Simulation summary

1. rhombohedral CaSn2Bi2 (#166): DFT-PBEsol E_f -0.30 eV atom⁻¹